Calculated properties

[HSE06] B on C's site with added H near the interface of SiO2 on the polar faces of 4H-SiC, 6.4 Å into the 4H-SiC from interface 1, the Si face, (0001), of 4H-SiC against SiO2 (remark: one site in one model; shallow levels aren't counted; the passivant doesn't stay bonded at the defect): stable charge state in the p-type limit (E_F at the top of the 4H-SiC valence band) = 0.00 e, q(E_F = E_C), 4H-SiC = -2 e